Calculated properties

We ran PBEsol+SOC on ZrMnY2S6 in R3 (spins up-up-down) and found that its magnetic moment is 0.17 μB per atom.
When Fe3GeO4 in I-42m is calculated with OFR2 (remark: not the ground state), the magnetic moment is 1.50 μB per atom.
When CrW2Te4Se2 in P3m1 (spins alternating (10-10) planes) is calculated with rev-vdW-DF2, the magnetic moment is 0.00 μB per atom.
We ran DFT-PBEsol on Ni3PtPd2 in R-3m and found that its magnetic moment is 0.53 μB per atom.
We ran DFT-PBEsol on MnFe8Pd2Ni in Pmm2 (+2.4% uniaxial strain along [001], other dimensions held) (remark: doubtful) and found that its magnetic moment is 1.38 μB per atom.
When Cd4FeHf in F-43m is calculated with mBEEF (remark: not the ground state), the magnetic moment is 0.25 μB per atom.
We ran vdW-DF-cx on Ta4WCrZr2C8 in P-1 and found that its magnetic moment is 0.11 μB per atom.
We ran HSE06+D3(BJ) on V3TiS5Te3 in P3m1 and found that its magnetic moment is 0.27 μB per atom.
We ran B1WC on AgRuF6 in P-31c and found that its magnetic moment is 0.38 μB per atom.
We ran DFT-r2SCAN on Ti2Co3Ni2Al3 in P4mm (+3% uniaxial strain along [100]) and found that its magnetic moment is 0.32 μB per atom.
When VO2(R) (-0.75% uniaxial strain along [110]) is calculated with DFT-PBEsol, the magnetic moment is 0.33 μB per atom.
When Au2U in Cmmm is calculated with WC, the magnetic moment is 0.00 μB per atom.